Simulation summary

(11-20) ordered In0.25Ga0.75As0.5Sb0.5 surface [P3m1, No. 156], 4.3 Å thick film | DFT-PBEsol (remark: doubtful: it includes the strain energy of another functional's geometry) | surface formation energy 0.4 J/m2
CdI2-type platinum dioxide, two-dimensional crystal, number of layers: 2 | PBE+D3(BJ) | energy of cleavage 0.5 J/m2